Relaxed structures from a DFT study of P on Ga's site at the As core of the 30° Shockley partial in GaAs (F-43m)

They can include metastable forms and reference structures, such as a clean host or a free molecule. Learned potentials proposed many of the starting structures, and made any amorphous part.

The defect in the dipole's cell (As288Ga287P, charge -2), relaxed in r2SCAN:
576
Lattice="21.4436 -19.6645 0.9696 20.3312 19.6645 -0.8532 0 0 16.0337" pbc="T T T"
As 12.496 9.401 -0.36
Ga 28.729 10.25 -0.291
As 17.195 6.127 -0.185
As 24.155 6.124 -0.156
Ga 19.513 6.937 -0.154
Ga 26.461 6.947 -0.209
As 19.49 9.39 -0.168
As 26.433 9.397 -0.214
Ga 14.829 10.212 -0.235
Ga 21.805 10.206 -0.164
As 14.856 12.674 -0.209
Ga 24.118 13.483 -0.163
Ga 17.246 3.672 -0.12
Ga 24.217 3.672 -0.101
As 21.808 12.657 -0.131
Ga 17.189 13.486 -0.137
As 17.253 15.941 -0.052
As 24.145 15.923 -0.099
Ga 22.02 0.396 0.044
Ga 19.589 16.773 -0.029
As 12.846 -0.41 0.098
Ga 15.118 0.391 0.059
Ga 26.86 -2.862 0.236
Ga 12.916 -2.857 0.269
As 29.296 -6.949 0.405
As 31.642 -3.591 0.393
Ga 10.708 -6.18 0.491
Ga 31.623 -6.075 0.495
As 10.668 -3.764 0.491
As 8.396 -6.986 0.592
Ga 6.087 -2.825 0.64
Ga 33.999 -2.81 0.857
Ga 4.035 0.329 0.888
As 6.282 -0.447 0.995
As 41.22 -0.429 1.091
Ga 38.936 0.407 1.155
As 4.226 2.802 1.206
As 34.161 -0.367 1.275
Ga 6.603 3.495 1.299
As 6.673 6.014 1.427
Ga 34.492 3.75 1.502
As 34.53 6.192 1.532
Ga 8.99 6.897 1.561
Ga 11.328 10.243 1.618
As 11.419 2.789 1.698
As 32.192 2.995 1.671
As 13.691 6.124 1.722
Ga 29.911 7.008 1.668
As 29.893 9.446 1.688
Ga 13.72 3.658 1.794
Ga 27.681 3.682 1.846
As 27.625 6.139 1.785
Ga 16.015 6.941 1.803
Ga 22.993 6.939 1.849
As 16.004 9.401 1.783
As 22.966 9.392 1.837
Ga 18.329 10.214 1.834
Ga 25.275 10.216 1.798
As 25.271 12.664 1.825
As 30.042 -0.411 1.95
As 18.429 2.854 1.907
As 25.384 2.855 1.907
Ga 20.74 3.667 1.917
As 20.682 6.122 1.858
As 18.346 12.67 1.869
Ga 20.668 13.491 1.884
Ga 23.047 16.781 1.937
As 23.219 -0.424 2.045
As 9.176 -0.346 1.954
Ga 25.518 0.401 2.006
As 20.724 15.945 1.966
As 16.252 -0.413 2.101
Ga 11.533 0.315 2.062
Ga 18.55 0.403 2.061
As 18.736 -16.792 2.206
Ga 21.054 -15.968 2.175
As 21.041 -3.689 2.187
Ga 16.378 -2.864 2.208
Ga 23.353 -2.876 2.191
As 21.115 -13.51 2.252
Ga 16.503 -12.667 2.309
Ga 23.438 -12.696 2.264
As 16.504 -10.217 2.33
As 23.457 -10.238 2.292
Ga 18.814 -9.406 2.29
Ga 25.786 -9.435 2.343
As 18.789 -6.954 2.27
As 25.773 -6.973 2.31
Ga 14.142 -6.128 2.342
Ga 21.101 -6.142 2.257
As 14.081 -3.678 2.28
As 28.052 -3.685 2.283
Ga 30.372 -2.824 2.318
Ga 28.095 -6.143 2.38
Ga 9.489 -2.756 2.443
Ga 32.169 0.654 2.371
As 30.451 -10.281 2.49
Ga 11.873 -9.41 2.459
As 11.849 -6.968 2.486
As 32.793 -6.942 2.535
Ga 7.241 -6.162 2.608
As 7.245 -3.732 2.603
Ga 35.135 -6.153 2.754
As 35.191 -3.694 2.839
Ga 37.55 -2.892 2.931
As 2.86 -0.419 2.917
Ga 0.577 0.41 3.016
As 37.791 -0.438 3.142
Ga 35.509 0.365 3.24
As 7.875 2.771 3.428
As 35.621 2.855 3.455
Ga 10.226 3.615 3.646
As 10.184 6.092 3.607
Ga 33.381 7 3.554
Ga 31.086 3.85 3.685
As 31.053 6.265 3.673
Ga 12.509 6.937 3.701
As 12.503 9.411 3.652
Ga 28.739 10.241 3.713
As 14.922 2.85 3.843
As 28.843 2.861 3.837
As 17.193 6.124 3.824
As 24.162 6.125 3.85
Ga 26.467 6.955 3.795
As 19.497 9.397 3.84
As 26.436 9.404 3.791
Ga 14.833 10.224 3.774
Ga 21.815 10.22 3.845
As 14.852 12.686 3.803
Ga 24.149 13.512 3.844
As 21.918 2.851 3.93
Ga 17.243 3.666 3.892
Ga 24.219 3.671 3.904
Ga 19.513 6.94 3.855
As 21.831 12.679 3.877
Ga 17.186 13.491 3.876
As 24.21 15.976 3.915
Ga 22.054 0.398 4.037
Ga 28.913 0.38 3.974
As 17.241 15.947 3.967
Ga 19.574 16.776 3.982
As 19.76 -0.42 4.054
As 26.629 -0.425 4.052
Ga 15.024 0.399 4.079
P 8.43 0.584 4.079
As 22.2 -16.79 4.173
Ga 17.585 -15.967 4.227
Ga 24.538 -15.968 4.167
As 17.568 -3.689 4.204
As 24.533 -3.701 4.218
Ga 19.869 -2.872 4.179
As 12.707 -0.426 4.153
As 17.646 -13.507 4.295
As 24.596 -13.509 4.269
Ga 19.959 -12.689 4.263
Ga 26.94 -12.723 4.342
As 19.971 -10.232 4.29
Ga 15.349 -9.402 4.343
Ga 22.289 -9.419 4.291
As 15.323 -6.956 4.326
As 22.27 -6.964 4.27
Ga 24.591 -6.156 4.297
Ga 17.627 -6.139 4.274
Ga 12.913 -2.866 4.291
Ga 26.848 -2.871 4.251
As 26.962 -10.252 4.36
As 13.049 -10.23 4.426
As 29.301 -6.943 4.41
As 31.659 -3.587 4.397
Ga 29.291 -9.42 4.464
Ga 10.664 -6.1 4.478
Ga 31.63 -6.071 4.5
As 10.604 -3.63 4.473
As 8.384 -6.98 4.595
Ga 6.222 -2.882 4.657
Ga 34.04 -2.846 4.849
As 6.431 -0.369 4.905
Ga 4.082 0.47 4.878
Ga 32.254 0.65 4.854
As 41.168 -0.423 5.114
Ga 38.879 0.412 5.195
As 4.273 2.909 5.207
As 34.377 -0.431 5.269
Ga 6.639 3.693 5.359
As 6.661 6.148 5.403
Ga 34.514 3.753 5.478
As 34.539 6.193 5.535
As 32.23 2.975 5.633
Ga 9.004 6.932 5.574
Ga 11.334 10.257 5.628
As 11.407 2.793 5.736
As 13.687 6.114 5.738
Ga 29.907 7.011 5.704
As 29.893 9.445 5.705
Ga 13.735 3.647 5.824
Ga 27.672 3.685 5.823
As 27.621 6.14 5.793
Ga 16.014 6.936 5.813
As 16.004 9.397 5.789
As 22.966 9.391 5.844
Ga 18.331 10.211 5.841
Ga 25.276 10.208 5.806
As 25.265 12.658 5.839
As 30.242 -0.353 5.944
As 18.44 2.854 5.912
As 25.377 2.854 5.914
Ga 20.748 3.668 5.923
As 20.686 6.122 5.864
Ga 22.997 6.938 5.853
As 18.35 12.668 5.873
Ga 20.673 13.493 5.888
Ga 23.052 16.792 5.932
As 16.3 -0.423 6.048
Ga 18.588 0.402 6.035
Ga 25.483 0.399 6.041
As 20.729 15.95 5.964
As 23.196 -0.428 6.067
As 18.724 -16.788 6.218
Ga 21.046 -15.963 6.185
As 21.04 -3.692 6.197
Ga 16.403 -2.875 6.201
Ga 23.35 -2.88 6.201
Ga 11.601 0.372 6.229
As 21.11 -13.506 6.262
Ga 16.51 -12.666 6.313
Ga 23.435 -12.689 6.274
As 16.508 -10.217 6.338
As 23.457 -10.231 6.301
Ga 18.817 -9.407 6.299
Ga 25.787 -9.425 6.35
As 18.791 -6.956 6.28
As 25.78 -6.962 6.317
Ga 14.16 -6.157 6.335
Ga 21.102 -6.145 6.267
As 14.114 -3.71 6.265
As 28.075 -3.664 6.287
Ga 30.4 -2.786 6.316
Ga 11.879 -9.432 6.432
As 11.863 -6.994 6.42
Ga 28.106 -6.127 6.385
As 30.458 -10.256 6.499
As 32.793 -6.931 6.546
Ga 7.236 -6.187 6.622
Ga 9.536 -2.981 6.613
As 7.23 -3.744 6.692
Ga 35.133 -6.146 6.773
As 35.176 -3.687 6.874
Ga 37.529 -2.877 6.949
As 2.906 -0.404 6.885
Ga 0.604 0.414 6.981
Ga 7.304 0.412 7.064
As 37.704 -0.417 7.19
As 9.503 -0.591 7.279
Ga 35.411 0.447 7.326
As 7.769 2.833 7.37
As 35.602 2.905 7.477
As 10.162 6.076 7.618
Ga 33.378 6.993 7.558
Ga 10.162 3.589 7.657
Ga 31.087 3.729 7.67
As 31.074 6.18 7.67
Ga 12.494 6.929 7.712
As 12.498 9.406 7.659
Ga 28.729 10.232 7.72
As 28.814 2.884 7.835
As 17.201 6.13 7.832
Ga 26.461 6.94 7.805
As 19.493 9.394 7.849
As 26.431 9.39 7.799
Ga 14.832 10.214 7.782
As 14.857 12.676 7.808
Ga 28.998 0.439 7.908
As 14.959 2.846 7.856
As 21.918 2.848 7.941
Ga 17.266 3.676 7.899
Ga 24.22 3.67 7.914
As 24.155 6.122 7.86
Ga 19.519 6.94 7.863
Ga 21.81 10.209 7.854
As 21.81 12.662 7.888
Ga 17.19 13.488 7.878
Ga 24.122 13.481 7.858
As 24.138 15.933 7.929
As 26.698 -0.413 8.03
As 17.252 15.944 7.962
Ga 19.585 16.777 7.985
As 12.962 -0.463 8.12
As 19.737 -0.421 8.069
Ga 15.208 0.401 8.058
Ga 22.032 0.394 8.055
As 22.203 -16.787 8.174
Ga 17.584 -15.958 8.243
Ga 24.534 -15.958 8.192
As 17.566 -3.691 8.216
As 24.541 -3.693 8.225
Ga 19.868 -2.873 8.189
As 17.643 -13.5 8.307
As 24.596 -13.501 8.28
Ga 19.957 -12.686 8.276
As 19.973 -10.229 8.301
Ga 22.291 -9.416 8.303
As 15.319 -6.965 8.338
As 22.274 -6.96 8.279
Ga 17.623 -6.143 8.283
Ga 24.596 -6.149 8.305
Ga 12.991 -2.92 8.29
Ga 26.859 -2.862 8.252
Ga 26.933 -12.699 8.369
As 13.035 -10.227 8.431
As 26.958 -10.234 8.374
Ga 15.344 -9.413 8.352
As 29.296 -6.936 8.421
As 31.642 -3.585 8.409
Ga 29.289 -9.41 8.475
Ga 10.737 -6.298 8.475
Ga 31.625 -6.067 8.511
As 10.759 -3.892 8.477
As 8.397 -7.001 8.599
Ga 6.107 -2.909 8.735
Ga 33.999 -2.806 8.872
As 6.128 -0.45 8.983
Ga 3.901 0.437 8.985
As 41.219 -0.424 9.097
Ga 38.933 0.411 9.163
As 4.228 2.88 9.233
As 34.158 -0.363 9.287
Ga 6.597 3.674 9.347
As 6.645 6.136 9.42
Ga 34.491 3.754 9.52
As 34.528 6.196 9.552
Ga 8.99 6.927 9.585
Ga 11.331 10.253 9.636
As 11.435 2.798 9.713
As 32.191 2.998 9.688
As 13.694 6.124 9.741
Ga 29.911 6.998 9.681
As 29.897 9.433 9.7
As 9.586 -0.64 9.815
Ga 13.748 3.663 9.819
As 27.625 6.134 9.802
Ga 16.019 6.941 9.822
As 16.003 9.399 9.8
Ga 25.276 10.205 9.814
As 25.27 12.652 9.842
As 18.442 2.854 9.926
As 25.383 2.853 9.923
Ga 20.749 3.668 9.934
Ga 27.68 3.678 9.862
As 20.685 6.122 9.875
Ga 22.996 6.937 9.865
As 22.966 9.388 9.854
Ga 18.328 10.211 9.851
As 18.34 12.667 9.886
Ga 20.661 13.485 9.903
As 30.04 -0.408 9.968
Ga 25.518 0.399 10.024
As 20.704 15.939 9.983
Ga 23.022 16.771 9.962
As 16.305 -0.422 10.106
As 23.219 -0.426 10.064
Ga 11.779 0.373 10.066
Ga 18.59 0.402 10.071
As 18.733 -16.789 10.223
Ga 21.05 -15.963 10.195
As 21.043 -3.69 10.207
Ga 16.415 -2.875 10.222
Ga 23.355 -2.879 10.21
As 21.112 -13.506 10.271
Ga 16.503 -12.667 10.328
Ga 23.435 -12.691 10.29
As 23.454 -10.233 10.314
Ga 18.815 -9.407 10.309
As 18.79 -6.955 10.29
As 25.77 -6.964 10.331
Ga 21.103 -6.144 10.276
As 14.129 -3.715 10.303
As 28.051 -3.681 10.302
Ga 30.372 -2.821 10.336
As 16.504 -10.218 10.35
Ga 25.781 -9.422 10.367
Ga 14.165 -6.163 10.354
Ga 28.095 -6.138 10.399
Ga 9.572 -3.028 10.423
Ga 32.167 0.657 10.388
As 30.453 -10.259 10.507
Ga 11.886 -9.45 10.468
As 11.877 -7.019 10.489
As 32.794 -6.934 10.551
Ga 7.247 -6.205 10.627
As 7.26 -3.77 10.675
Ga 35.136 -6.15 10.77
Ga 7.509 0.378 10.847
As 35.188 -3.691 10.854
Ga 37.545 -2.89 10.945
As 2.795 -0.429 10.969
Ga 0.526 0.414 11.043
As 37.784 -0.436 11.151
Ga 35.504 0.368 11.252
As 7.811 2.805 11.327
As 35.617 2.858 11.473
Ga 10.185 3.582 11.648
As 10.169 6.07 11.615
Ga 33.38 7.004 11.579
Ga 31.085 3.852 11.703
As 31.052 6.266 11.693
Ga 12.496 6.927 11.72
As 12.497 9.404 11.667
Ga 28.742 10.224 11.727
As 17.195 6.125 11.841
Ga 26.467 6.95 11.812
As 26.436 9.397 11.808
Ga 14.827 10.218 11.792
As 14.846 12.682 11.819
As 14.938 2.85 11.864
As 21.919 2.849 11.949
As 28.843 2.862 11.856
Ga 17.255 3.669 11.909
Ga 24.22 3.669 11.923
As 24.162 6.122 11.867
Ga 19.514 6.937 11.872
As 19.492 9.392 11.857
Ga 21.81 10.209 11.862
As 21.818 12.663 11.894
Ga 17.178 13.486 11.893
Ga 24.134 13.485 11.864
As 24.177 15.935 11.927
Ga 28.912 0.381 11.994
As 17.228 15.942 11.982
Ga 19.556 16.771 12.001
As 12.809 -0.444 12.14
As 19.761 -0.42 12.082
As 26.627 -0.424 12.073
Ga 15.098 0.4 12.078
Ga 22.055 0.397 12.059
As 22.185 -16.789 12.194
Ga 17.582 -15.964 12.246
Ga 24.524 -15.969 12.218
As 17.573 -3.689 12.235
As 24.532 -3.701 12.241
Ga 19.873 -2.872 12.201
As 17.644 -13.505 12.315
As 24.591 -13.509 12.297
Ga 19.958 -12.688 12.286
As 19.97 -10.23 12.312
Ga 22.288 -9.419 12.316
As 22.268 -6.963 12.292
Ga 24.59 -6.157 12.323
Ga 17.627 -6.14 12.296
Ga 12.947 -2.895 12.291
Ga 26.848 -2.87 12.271
Ga 26.928 -12.704 12.386
As 26.957 -10.238 12.386
Ga 15.348 -9.404 12.367
As 15.324 -6.958 12.358
As 29.3 -6.939 12.429
As 31.659 -3.585 12.415
As 13.045 -10.225 12.461
Ga 29.29 -9.415 12.487
Ga 10.697 -6.168 12.481
Ga 31.63 -6.069 12.518
As 10.665 -3.721 12.477
As 8.399 -7.004 12.611
Ga 6.168 -2.91 12.725
Ga 34.04 -2.845 12.867
As 6.364 -0.457 12.857
Ga 4.067 0.384 12.932
Ga 32.255 0.651 12.872
As 41.133 -0.43 13.136
Ga 38.855 0.412 13.211
As 4.256 2.846 13.228
As 34.378 -0.431 13.285
Ga 6.62 3.626 13.341
As 6.659 6.1 13.414
Ga 34.513 3.757 13.499
As 34.537 6.197 13.559
Ga 8.995 6.911 13.589
Ga 11.328 10.249 13.644
As 11.404 2.796 13.72
As 32.229 2.977 13.651
Ga 29.907 7.016 13.724
As 29.892 9.45 13.729
Ga 13.723 3.65 13.832
Ga 27.672 3.687 13.842
As 13.686 6.116 13.751
As 27.621 6.142 13.812
Ga 16.011 6.936 13.829
As 16 9.395 13.805
Ga 25.273 10.204 13.824
As 18.437 2.854 13.933
As 25.377 2.855 13.934
Ga 20.746 3.666 13.942
As 20.684 6.12 13.883
Ga 22.995 6.935 13.871
As 22.964 9.385 13.862
Ga 18.326 10.207 13.858
As 25.266 12.647 13.855
As 18.342 12.662 13.89
Ga 20.663 13.483 13.906
As 30.243 -0.353 13.962
As 20.711 15.935 13.977
Ga 23.031 16.769 13.951
As 16.285 -0.415 14.092
As 23.192 -0.427 14.091
Ga 11.565 0.355 14.1
Ga 18.575 0.402 14.062
Ga 25.48 0.401 14.062
As 18.717 -16.79 14.236
Ga 21.038 -15.964 14.21
As 21.037 -3.69 14.222
Ga 16.391 -2.866 14.224
Ga 23.348 -2.878 14.223
As 21.11 -13.507 14.283
Ga 16.507 -12.663 14.335
Ga 23.437 -12.695 14.304
As 23.458 -10.235 14.324
Ga 18.814 -9.405 14.32
As 18.787 -6.953 14.305
As 25.782 -6.969 14.343
Ga 21.098 -6.142 14.288
As 14.099 -3.691 14.307
As 28.075 -3.665 14.306
Ga 30.4 -2.787 14.335
As 16.504 -10.214 14.363
Ga 25.79 -9.435 14.385
Ga 14.149 -6.139 14.361
Ga 28.106 -6.13 14.407
As 30.454 -10.271 14.514
Ga 11.872 -9.407 14.469
As 11.85 -6.966 14.481
Ga 9.529 -2.94 14.531
As 32.79 -6.937 14.563
Ga 7.24 -6.199 14.635
As 7.245 -3.779 14.699
Ga 35.129 -6.15 14.791
As 35.174 -3.69 14.892
As 2.845 -0.436 14.902
Ga 37.526 -2.88 14.97
As 9.594 -0.613 15.028
Ga 7.38 0.294 14.99
Ga 0.576 0.406 14.997
As 37.701 -0.42 15.215
Ga 35.41 0.443 15.347
As 7.79 2.749 15.332
As 35.602 2.902 15.495
As 10.163 6.056 15.625
Ga 33.374 7.005 15.582
Ga 10.155 3.56 15.664
Ga 31.087 3.733 15.689
As 31.072 6.185 15.691
Ga 12.487 6.923 15.726
Ga 28.999 0.44 15.926
As 14.94 2.845 15.869
As 28.815 2.886 15.853
As 26.7 -0.413 16.047
As 21.914 2.849 15.96
As 19.72 -0.418 16.098
As 22.199 -16.797 16.191
Ga 24.543 -15.992 16.213
As 17.55 -3.682 16.242
As 24.542 -3.693 16.244
Ga 19.855 -2.869 16.21
Ga 17.583 -15.96 16.263
As 17.643 -13.502 16.325
As 24.603 -13.53 16.301
Ga 19.957 -12.687 16.294
As 19.973 -10.23 16.319
Ga 22.29 -9.416 16.321
As 22.274 -6.96 16.297
Ga 17.612 -6.134 16.304
Ga 24.596 -6.15 16.324
Ga 26.955 -12.766 16.405
As 26.967 -10.281 16.401
Ga 15.337 -9.399 16.375
As 15.306 -6.949 16.365
As 13.028 -10.211 16.463
Ga 29.288 -9.428 16.493
